formula; symmetry; case; theory; remark; result
clean (001)-oriented C54 TiSi2 surface; -; "C atom (bonded to H and 2 C, and to Ti of the surface; one of 4 alike) of intact adsorbed HfCp(NMe2)3, coverage 0.64 × 10¹⁴ cm⁻²"; r2SCAN ΔSCF on r2SCAN+rVV10 geometries; "not checked against measurements; the thin slab distorts; the surface is metastable, as it has a lower form; partly dissociated, with a bond stretched by over 18%; at best metastable, as a reacted form is lower"; "core-level C 1s binding-energy shift (relative to C bonded to H, 2 C and Hf in gaseous HfCp(NMe2)3, after adding the adsorbate-free surface's work function) -1.63 eV; initial-state part of the C 1s shift (relative to C bonded to H, 2 C and Hf in gaseous HfCp(NMe2)3, after adding the adsorbate-free surface's work function) 0.67 eV; final-state (screening) part of the C 1s shift (relative to C bonded to H, 2 C and Hf in gaseous HfCp(NMe2)3, after adding the adsorbate-free surface's work function) -2.30 eV"
Nb4N3; I4/mmm; Cl_{i} migration, via kick-out of N by Cl, along the fastest diffusion direction, [001]; RPBE + harmonic transition-state theory on rescaled r2SCAN geometries and vibrations; "not checked against measurements; the small cell strains the saddle, raising its energy; a lower path may have been missed; most of the impurity would be trapped at vacancies, so a measured diffusivity would be lower"; "base-10 logarithm of the diffusivity D (m²/s) at 100 °C -55.2; base-10 logarithm of the diffusivity D (m²/s) at 400 °C -33.1; base-10 logarithm of the diffusivity D (m²/s) at 800 °C -22.8; effective activation energy of diffusivity, −kB d(ln D)/d(1/T), at 400 °C 3.68 eV; log10 of the diffusion pre-exponential factor D0 (m²/s) at 400 °C -5.5"
clean rhodium (111) surface; -; ordered monolayer of the carboxylic acid C11H5F17O2 (R-COOH → RCOO* + ½ H2, R = 1H,1H,2H,2H-perfluorodecyl), 1-molecule cell, 2.68 molecules/nm²; rev-vdW-DF2; this kind of calculation missed its lab check; coating thickness t (highest atom of the surface before coating to highest atom of the monolayer, H ignored) 12.5 Å
second transition state in the aqueous cleavage of the Si-C bond of Si(OH)F2-CH2SiH3 (a cluster model of SiC or SiCO) by HF with H3O⁺; -; "3 further explicit waters, etchant at 1 mol/L, its parts already together, associative path; at this point: Si-O forms, Si-C breaks and H transfer"; B3LYP-D4/C-PCM; -; "distance between the central Si and the leaving C 2.005 Å; imag. freq. (abs. value) 224 cm⁻¹; length of the partially formed Si-O bond 3.195 Å; angle between the incoming and leaving groups at the reaction center 59 °"
AgCl (100); -; reaction AgBr* → Ag vacancy + AgBr(g) at a top Ag atom (originally bonded to 4 Cl), simulation cell with a 1.81 nm² cross-section parallel to the surface; rev-vdW-DF2//r2SCAN+rVV10; "not checked against measurements; the whole slab distorted, so it may not be the real surface"; etch product desorption energy 2.38 eV
ordered Hf0.5Zr0.5O2; Pc; Ta_{Hf} center, polar orthorhombic phase, Hf and Zr in alternate (001) planes, charge -2, spin 1/2, about C1 symmetry, nucleus: O with 1 Ta at 2.14 Å, 2 Zr at 2.19 to 2.23 Å and 1 Hf at 2.24 Å, 2.14 Å from the atom with the most spin; HSE06 hybrid DFT; this charge is never the stable one; "Fermi contact hyperfine coupling a_iso of ¹⁷O 1.15 MHz; axial component of the ¹⁷O hyperfine tensor, (A∥ − A_iso)/2 -3.06 MHz; eQV_zz/h at the ¹⁷O nucleus 1.76 MHz; electric field gradient asymmetry parameter 0.09; spin density integrated over the atom's Voronoi cell 0.029 electrons; local p-channel spin population (PAW-sphere projection) 0.005 electrons"
bare Co(0001) surface; -; "C atom (bonded to 2 H and C, and to 2 Co of the surface; one of 2 alike) of intact adsorbed C2H4, coverage 1.19 × 10¹⁴ cm⁻²"; PBEsol ΔSCF on r2SCAN+rVV10 geometries; not checked against measurements; C 1s CLS (reference: C bonded to 2 H and C in C2H4 gas, adsorbate-free surface WF added) -1.59 eV
HCOOH on clean Pt(111); -; associative (non-dissociative) adsorption at 0.94 nm⁻²; r2SCAN+rVV10; -; "closest bonding distance of adsorbate O to surface Pt 2.18 Å; largest change in C–O bond distance upon adsorption -0.048 Å; largest change in O–H bond distance upon adsorption 0.040 Å; largest change in C–H bond distance upon adsorption -0.004 Å"
O_i near the a-HfO2/a-SiO2 interface; -; amorphous SiO2 layer, 4.0 Å away from interface 1, bonded to 2 oxygen when the charge is +2 and to 3 hafnium when it is -2; r2SCAN meta-GGA; "one site in one model; the defect moves or rebonds away from this site; its depth differs with its charge; the same calculation in HSE06 missed its lab check"; Fermi level above the amorphous HfO2 VBM at which charge states +1 and 0 have equal formation energy 0.33 eV
Co solute atom at a CSL interface of Cu(111) and Mo(110); -; interfacial solute density of one atom per 1.11 nm², 10:8 surface cells in coincidence at 5.3°, molybdenum layer strained by 0.3% and -1.7%; DFT (PBEsol); "the same calculation in r2SCAN missed its lab check; an idealized interface, with no sites tried inside the Mo; the conductor would break within itself first"; Rice-Wang change in work of separation per solute atom, solute on the Cu fracture surface (negative if embrittling) 0.42 eV
a-In–Ga–Zn–O with cation ratio In:Ga:Zn = 4:1:1; -; "O atom (bonded to 2 In and 1 Ga; 3.51 Å from the defect) at interstitial H (charge +1; as a hydroxyl; nearest metals Zn at 2.4 Å, Ga at 2.5 Å, In at 2.6 Å, In at 2.8 Å and In at 2.9 Å)"; r2SCAN meta-GGA; "not checked against measurements; a learned potential made the glass; without the cell's charged background, about 0.2 eV higher per unit of positive charge; with the core hole its sign may differ"; "initial-state oxygen 1s core-electron binding energy minus its mean value in the film without defects 0.39 eV; initial-state oxygen 1s core-electron binding energy minus that of the same atom without the defect 0.23 eV"
amorphous SiO2 with one OH group to six Si (modelled as Si36O75H6); -; reaction Si-O + CH3OH → Si-OCH3 + H-O of one molecule with one Si-O bond, at the bond with the lowest transition state found; r2SCAN+rVV10; "barely checked against measurements; the glass is a bond-switching model; probably about 0.2 eV too low, to judge by coupled cluster on molecules"; reaction barrier measured from the molecule's most stable state beside the bond 0.76 eV